With r2SCAN+rVV10, we obtain for Rb3Ga4AsBr12 (I23) a net magnetic moment of 0.00 μB per atom.
With r²SCAN, we obtain for Li2IrGa3 (P-3m1) a density of 8.33 g/cm³, an energy above competing phases of 72 meV/atom, a cohesive energy of 3.54 eV/atom and a states at Fermi level of 0.34 per eV per atom.
Calculations on In3TaF6 (P-1) with r²SCAN yield a theoretical band gap of 0.00 eV.
With r²SCAN, we obtain for LiHg2 (P6/mmm) an energy above competing phases of 35 meV/atom and a states at Fermi level of 0.30 per eV per atom.
With r²SCAN, we obtain for PtGaGe (P4/nmm) a share of sunlight that a flat surface absorbs of 31 %, a plasmonic quality −ε1/ε2 at 800 nm of 0.85, a reflectance at 800 nm of 76 %, a transmittance of daylight through a film 10 nm thick of 30 % and a contrast of the reflectance between polarisations at 800 nm of 3 points.
With r²SCAN, we obtain for potassium aluminium tetrafluoride (KAlF4) (P-62m) a net magnetic moment of 0.00 μB per atom.
With r²SCAN, we obtain for uranyl metavanadate (UV2O8) (Cmm2) a net magnetic moment of 0.00 μB per atom.
Calculations on NaAuSi (Imm2) with r²SCAN yield a density of 7.25 g/cm³, a cohesive energy of 3.36 eV/atom and a states at Fermi level of 0.25 per eV per atom.
With optB86b-vdW, we obtain for strontium hydride fluoride (SrHF) (Pnma) a density of 3.91 g/cm³ and an energy above competing phases of 20 meV/atom.
Calculations on BaHgSn (P63/mmc) with r²SCAN yield a formation energy of -0.70 eV per atom.
Calculations on Ba2Cd(BO3)2 (C2/m) with HSE06 yield a theoretical band gap of 5.04 eV.
Calculations on CdSnSe2 (R-3m) with GGA-PBEsol yield a formation energy of -0.45 eV per atom.
Calculations on BeAs2 (C222_1) with HSE06, on the structure from r2SCAN yield an electronic permittivity in HSE06 of 8.81.
With HSE06, we obtain for LuCu3Se2I2 (R3m) a theoretical band gap of 1.83 eV.
With r²SCAN, we obtain for BaHoMn2O6 (P4/mmm) a density of 7.40 g/cm³ and a states at Fermi level of 0.10 per eV per atom.
Calculations on AcAlO3 (Pm-3m) with r²SCAN yield a bulk modulus of 203 GPa.